Simulation summary

Task: estimate the r²SCANh result for orthorhombic potassium tetrabromoindate (space group No. 52).
Answer: net spin moment 0.00 μ_B/atom